Simulation summary

Crystal	Case	Method	Remark	Core-electron binding energy shift ΔCEBE of Ga 2p from the Ga mean in the defect-free film [eV]
amorphous InGaZnO4 (cooled at 3 K/ps)	Ga atom (with a share of the trapped electrons; neighbours O at 1.86, 1.92 and 1.99 Å; nearest metal In at 2.73 Å; 1.74 Å from the defect) at an O vacancy holding one H (charge -1; as H on metal; the missing O was bonded to 2 In and 1 Ga; nearest metals Ga at 1.7 Å, In at 1.8 Å, In at 2.2 Å, Ga at 3.3 Å and Zn at 3.5 Å)	HSE06 ΔSCF on r2SCAN geometries	not checked against measurements; a learned potential made the glass; it may ionize in a larger cell; metals trap two of the electrons, and in HSE06 such forms are almost never as stable as charge +1; without the cell's charged background, about 0.2 eV higher per unit of positive charge	-0.84